* baddeleyite-type HfO2, S_O–Sn_Hf, ground-state configuration in each charge state: HSE (remark: not checked against measurements) ΔE_form at ε_vol = -1.5% (hydrostatic), q = -2, E_F at VBM 346 meV, ΔE_form at ε_vol = +1.5% (hydrostatic), q = -2, E_F at VBM -342 meV, ΔE_form (-2% biaxial strain, (001) plane, q = -2, E_F at VBM) 1115 meV, ΔE_form (+2% biaxial strain, (001) plane, q = -2, E_F at VBM) -1071 meV, change in defect formation energy at -1% strain under uniaxial stress along [100], charge state -2, Fermi level at the VBM 151 meV, change in defect formation energy at +1% strain under uniaxial stress along [100], charge state -2, Fermi level at the VBM -167 meV
* zinc-blende GaAs, point defect Rh_i, ground-state configuration in each charge state: HSE ΔE_form at ε_vol = -1.5% (hydrostatic), q = +1, E_F at VBM 68 meV, ΔE_form at ε_vol = +1.5% (hydrostatic), q = +1, E_F at VBM -63 meV, change in defect formation energy at -2% biaxial strain in the (001) plane, most favorable orientation, charge state +1, Fermi level at the VBM 183 meV, change in defect formation energy at +2% biaxial strain in the (001) plane, most favorable orientation, charge state +1, Fermi level at the VBM 36 meV, strain-induced shift in formation energy for the lowest-energy defect orientation, uniaxial stress along [110], -1% strain, q = +1, E_F = E_VBM 84 meV, strain-induced shift in formation energy for the lowest-energy defect orientation, uniaxial stress along [110], +1% strain, q = +1, E_F = E_VBM 9 meV
* 3C-SiC (F-43m), Al on Si's site next to O on C's site, in its lowest form at each charge: HSE (remark: not checked against measurements) ΔE_form at ε_vol = -1.5% (hydrostatic), q = +1, E_F at VBM 21 meV, ΔE_form at ε_vol = +1.5% (hydrostatic), q = +1, E_F at VBM -23 meV, change in defect formation energy at -2% biaxial strain in the (001) plane, most favorable orientation, charge state +1, Fermi level at the VBM 102 meV, change in defect formation energy at +2% biaxial strain in the (001) plane, most favorable orientation, charge state +1, Fermi level at the VBM 88 meV, strain-induced shift in formation energy for the lowest-energy defect orientation, uniaxial stress along [110], -1% strain, q = +1, E_F = E_VBM 75 meV, strain-induced shift in formation energy for the lowest-energy defect orientation, uniaxial stress along [110], +1% strain, q = +1, E_F = E_VBM 24 meV
* wurtzite AlN, Be_Al–H_i, ground-state configuration in each charge state: HSE (remark: the pair may not be bound; not checked against measurements) ΔE_form at ε_vol = -1.5% (hydrostatic), q = -2, E_F at VBM 9 meV, ΔE_form at ε_vol = +1.5% (hydrostatic), q = -2, E_F at VBM -17 meV, ΔE_form (-2% biaxial strain, (001) plane, q = -2, E_F at VBM) 262 meV, ΔE_form (+2% biaxial strain, (001) plane, q = -2, E_F at VBM) -352 meV, strain-induced shift in formation energy for the lowest-energy defect orientation, uniaxial stress along [100], -1% strain, q = -2, E_F = E_VBM 60 meV, strain-induced shift in formation energy for the lowest-energy defect orientation, uniaxial stress along [100], +1% strain, q = -2, E_F = E_VBM -64 meV
* diamond cubic Si, Bi_Si–C_Si, ground-state configuration in each charge state: HSE ΔE_form at ε_vol = -1.5% (hydrostatic), q = +1, E_F at VBM -74 meV, ΔE_form at ε_vol = +1.5% (hydrostatic), q = +1, E_F at VBM 70 meV, change in defect formation energy at -2% biaxial strain in the (001) plane, most favorable orientation, charge state +1, Fermi level at the VBM -37 meV, change in defect formation energy at +2% biaxial strain in the (001) plane, most favorable orientation, charge state +1, Fermi level at the VBM 278 meV, strain-induced shift in formation energy for the lowest-energy defect orientation, uniaxial stress along [110], -1% strain, q = +1, E_F = E_VBM 35 meV, strain-induced shift in formation energy for the lowest-energy defect orientation, uniaxial stress along [110], +1% strain, q = +1, E_F = E_VBM 57 meV
* alpha-Al2O3, point defect In_Al, ground-state configuration in each charge state: HSE (remark: not checked against measurements) change in defect formation energy at -1.5% volumetric strain under hydrostatic deformation, charge state 0 249 meV, change in defect formation energy at +1.5% volumetric strain under hydrostatic deformation, charge state 0 -241 meV, ΔE_form (-2% biaxial strain, (001) plane, q = 0) 595 meV, ΔE_form (+2% biaxial strain, (001) plane, q = 0) -557 meV, formation enthalpy change of the defect in charge state 0 with uniaxial loading along [100] to -1% strain, preferred orientation 102 meV, formation enthalpy change of the defect in charge state 0 with uniaxial loading along [100] to +1% strain, preferred orientation -100 meV